Formula  System  Functional  Remark  Result
porous organosilicate glass (SiCOH) with two methyl groups to three Si (modelled as Si27C18O45H54)  reaction Si-O + CH3OH → Si-OCH3 + H-O of one molecule with one Si-O bond, at one 1.61 Å bond picked for a low transition state, with the attacked Si bonded to 4 O, and the leaving O to 2 Si at an angle of 148° to the bond  r2SCAN+rVV10  the glass is a bond-switching model  calculated electronic gap of the cell at k = 0 before the gas molecule enters 6.24 eV; calculated reactant-state energy gap of the cell at the Gamma point (molecule alongside) 4.98 eV; calculated Eg(Γ) at the transition state 6.04 eV; calculated supercell band gap at Γ in the product state 6.10 eV
InGaZnO4 in non-crystalline form  reaction Zn-O + HCl → Zn-Cl + H-O of one molecule with one Zn-O bond, one 1.92 Å bond, chosen for its low-lying saddle point, between the attacked Zn (bonded to 4 O) and the leaving O (bonded to 2 Ga and 1 Zn, at 122° and 123° to the bond)  PBE0-D3(BJ) on r2SCAN+rVV10 geometries  a learned potential made the glass  calculated electronic gap of the cell at k = 0 before the gas molecule enters 3.34 eV